Calculated properties

model SiOCH: methylated a-SiO2, 2.8 Si-CH3 nm⁻², 1.4 OH nm⁻², reaction aniline → NHPh* + H* (by N-H scission, opening one of the surface's Si-O bonds), 1.45 nm² cell, gas at 10 Pa | transition-state theory on optB88-vdW//r²SCAN+rVV10 (remark: r2SCAN+rVV10 missed its lab check on sticking probabilities; one patch of a glass that a learned potential made; the slab may have a lower form) | Arrhenius parameter Ea for the rate constant from the adsorbed state at 250 °C: 1.51 eV | log10 of the surface reaction rate constant relative to the adsorbed state, k in s⁻¹, T = 250 °C: -2.4 | common logarithm of the rate coefficient for the reverse process (per second) at 250 °C: 3.5 | log10 of the gross forward rate per site in s⁻¹ at 250 °C, not corrected for the reverse reaction: -5.8